Calculated properties

- subsurface fluorine occupying an interstitial position in W(110), fluorine overlayer of 10.5 atoms/nm² (6 per cell), most loosely bound atom at its most stable interstitial site 2.15–4.3 Å deep, others left adsorbed: rev-vdW-DF2 (remark: this method missed its lab check on pure metals) energy relative to adsorbed F 6.12 eV
- subsurface interstitial F under the Al-terminated Al3Ti(110) surface, the most weakly bound atom of an adsorbed layer of 5.7 F atoms/nm² (4 per cell), with the others left on the surface, most stable site up to 2.15 Å deep: RPBE on rescaled rev-vdW-DF2 geometries (remark: the same calculation in rev-vdW-DF2 missed its lab check on pure metals) energy relative to adsorbed F 1.77 eV